Calculated properties

- YHfZr2P4 (P2/m): r2SCAN meta-GGA Y-4d N(EF) per eV per Y atom 0.27, Hf-5d N(EF) per eV per Hf atom 0.55, Zr-4d N(EF) per eV per Zr atom 0.82, P-3p N(EF) per eV per P atom 0.12